- SnPt$_9$Ti$_2$ (P4/mmm): r2SCAN mean atoms-in-molecules (AIM) basin volume for Ti 8.8 Å³, mean atoms-in-molecules (AIM) basin volume for Pt 17.2 Å³, mean atoms-in-molecules (AIM) basin volume for Sn 13.8 Å³
- CsZn₄(BO₃)₃ (No. 13): r2SCAN mean atoms-in-molecules (AIM) basin volume for Cs 33.5 Å³, mean atoms-in-molecules (AIM) basin volume for Zn 10.6 Å³, mean atoms-in-molecules (AIM) basin volume for B 1.6 Å³, mean atoms-in-molecules (AIM) basin volume for O 15.7 Å³